Calculated properties

Y5Ru2Au (space group Fmmm), Pd substituting for Au, 1 in 4
functional: r²SCAN
electronic density of states near the Fermi level (within about 0.4 eV): 0.756 states/eV per atom

GdPt2Ge2 (space group No. 129)
functional: TM
electronic density of states near the Fermi level (within about 0.4 eV): 0.567 states/eV per atom
spin polarization near E_F: -13.54 %
maximum local spin moment: 6.796 μ_B

Ag2Ti2HfS6 (space group No. 162)
functional: GGA-PBEsol
electronic density of states near the Fermi level (within about 0.4 eV): 0.534 states/eV per atom

Fe3Pt2Ni3 (space group No. 99), neutral interstitial H, 32-atom cell
functional: r2SCAN+rVV10
electronic density of states near the Fermi level (within about 0.4 eV): 0.671 states/eV per atom
spin polarization near E_F: -58.48 %
net spin magnetization integrated over the cell: 48.58 μ_B
maximum local spin moment: 3.260 μ_B

VRu2Ga (space group Fm-3m)
functional: HSE
electronic density of states near the Fermi level (within about 0.4 eV): 0.061 states/eV per atom

CoRhCu2Al4 (space group No. 35)
functional: HSE12s
electronic density of states near the Fermi level (within about 0.4 eV): 0.089 states/eV per atom

CrCo2GaC (space group No. 123), neutral Ga vacancy defect, 30-atom cell
functional: HSE
electronic density of states near the Fermi level (within about 0.4 eV): 0.215 states/eV per atom
spin polarization near E_F: 25.84 %
net spin magnetization integrated over the cell: 31.67 μ_B
maximum local spin moment: 2.428 μ_B

MnGaGe (space group No. 129), Sc atom occupying a Ge lattice site, 1 in 8
functional: GGA-PBEsol
electronic density of states near the Fermi level (within about 0.4 eV): 0.579 states/eV per atom
spin polarization near E_F: -39.90 %
net spin magnetization integrated over the cell: 13.25 μ_B
maximum local spin moment: 1.837 μ_B